Computed values

crystal, space group, functional, ratio of absorption cross-section to particle volume for a small sphere suspended in water at wavelengths of 400 to 700 nm [μm²/μm³], ratio of absorption cross-section to particle volume for a small sphere suspended in water at wavelengths of 700 to 1350 nm [μm²/μm³]
orthorhombic ScZrGe2, Amm2, r²SCAN, 13, 5.5